* a free-standing (011) film of 8 cation layers cut from non-polar orthorhombic (Pbcn) HfO2, indexed on a 4.9 × 5.7 × 5.2 Å cell, with 3 H2O taken up on each face per 38 Å² cell: r2SCAN+rVV10 (remark: not checked against measurements) longitudinal surface stress along the 4.90 Å edge of the surface cell (negative if compressive) 1.07 N/m, transverse surface stress (90° to the 4.90 Å cell axis, tensile > 0) 0.61 N/m, shear surface stress abs(f_12) (axis 1 along the 4.90 Å lattice vector) 0.00 N/m